{"formula": "rock-salt HfN", "sg": "Fm-3m", "xc": "r²SCAN", "second-order elastic constant C44 [GPa]": 122.6, "isotropic Poisson ratio (VRH)": 0.259, "longitudinal sound velocity v_l (polycrystalline) [km/s]": 6.028, "S-wave velocity of the polycrystalline material [km/s]": 3.440, "Debye temperature from elastic wave velocities [K]": 503.0, "experimental value": "C44 150 GPa (rock salt), Poisson's ratio 0.25 (cubic), Debye temperature 291 K (NaCl type, 298 K, diffraction, X-ray Debye-Waller factors)"}
{"formula": "InGaAlSb3", "sg": "P3m1", "xc": "PBEsol", "remark": "doubtful", "second-order elastic constant C44 [GPa]": 20.93, "isotropic Poisson ratio (VRH)": 0.343, "Vickers hardness predicted by an empirical model [GPa]": 2.298, "longitudinal sound velocity v_l (polycrystalline) [km/s]": 3.551, "S-wave velocity of the polycrystalline material [km/s]": 1.736, "Debye temperature from elastic wave velocities [K]": 183.6}
{"formula": "Cd4SSeTe2", "sg": "R3m", "xc": "Stillinger-Weber (force field)", "second-order elastic constant C44 [GPa]": 23.65}
{"formula": "Cu2Ni2N", "sg": "P4/mmm", "xc": "SevenNet-0 (machine-learned potential)", "second-order elastic constant C44 [GPa]": 37.12}
{"formula": "Al2Zr8C3N3", "sg": "P-3m1", "xc": "MACE-MPA-0 (machine-learned potential)", "second-order elastic constant C44 [GPa]": 110.0}
{"formula": "Fe3SeO6", "sg": "R3", "xc": "PET-OMat-S (machine-learned potential)", "second-order elastic constant C44 [GPa]": 52.26, "isotropic Poisson ratio (VRH)": 0.208, "longitudinal sound velocity v_l (polycrystalline) [km/s]": 5.300, "S-wave velocity of the polycrystalline material [km/s]": 3.217, "Debye temperature from elastic wave velocities [K]": 471.4}
{"formula": "Hf2Si2PCl", "sg": "P4mm", "xc": "PBE", "second-order elastic constant C44 [GPa]": 80.37}
{"formula": "Ga4TeSe2S", "sg": "P3m1", "xc": "SevenNet-l3i5+D3(BJ) (machine-learned potential)", "second-order elastic constant C44 [GPa]": 5.32}